Calculated properties

Zr₁₂O₂₃(001) surface [P1] | r2SCAN meta-GGA | γ_surf: 1.33 J m⁻²
Mo₂Tc(101) surface [I4/mmm] | r2SCAN+rVV10 | γ_surf: 3.53 J m⁻²
ZnGaAlSiAs₄(211) surface [I-4] | r2SCAN meta-GGA | γ_surf: 0.84 J m⁻²
Pb4TeF6 [R-3m], (01-18) surface | r2SCAN+rVV10 | γ_surf: 0.36 J m⁻²
La₄Si₃(211) surface [I-43d] | r2SCAN meta-GGA | γ_surf: 0.99 J m⁻²
ZrCoBi [F-43m], (100) surface, no spin | r2SCAN meta-GGA | γ_surf: 1.71 J m⁻²
Li2PdSi [P42/mmc], (112) surface | r2SCAN meta-GGA | γ_surf: 0.82 J m⁻²
calcium digermanide(110) surface [I4₁/amd] | DFT (PBEsol) | γ_surf: 0.54 J m⁻²
Cu₈Al₂Si(31-1) surface [C2/m] | r2SCAN meta-GGA | γ_surf: 1.60 J m⁻²
FeAlGe(001) surface [I4mm] | r2SCAN meta-GGA | γ_surf: 1.31 J m⁻²
Ta₆Mo₂FeBe₃(01-13) surface [P-3m1] | r2SCAN meta-GGA | γ_surf: 2.74 J m⁻²
Hf₂TiNb₃O₉N₃(101) surface [P2₁] | r2SCAN meta-GGA | γ_surf: 1.31 J m⁻²
Na3BiSb2Se6 [P-1], (11-1) surface | r2SCAN meta-GGA | γ_surf: 0.26 J m⁻²
NiSn₂(331) surface [Fm-3m], non-spin-polarized | r2SCAN meta-GGA | γ_surf: 0.74 J m⁻²
Ag₃CdIn₄(11-20) surface [R-3m] | r2SCAN+rVV10 | γ_surf: 0.67 J m⁻²
Pt₂SnBi(10-10) surface [P-6m2] | r2SCAN meta-GGA | γ_surf: 0.74 J m⁻²